Calculated properties

formula	symmetry	theory	ΔH$_{f}$ [eV per atom]
Ta2AsP	P-6m2	r2SCAN	-0.8